Calculated properties

Calculations on an O atom (bonded to 2 Al at 1.85 to 1.94 Å, 1 Hf at 2.32 Å and 1 Zr at 2.34 Å; 2.4 Å from the defect's centre; 0.3 Å into the amorphous Al2O3 from the interface) at an O vacancy (charge -1; spin moment 1 μB; at the interface) in a stack of layer of (100)-oriented o-Hf0.5Zr0.5O2 with an amorphous Al2O3 underlayer with PBEsol ΔSCF on HSE06 geometries (remark: atoms' shifts narrowly missed their lab check; one small model of the interface; the alloy is an ordered stand-in) yield an initial-state part of the O 1s shift (relative to the same atom without the defect) of -0.02 eV and a final-state (screening) part of the O 1s shift (relative to the same atom without the defect) of -0.18 eV.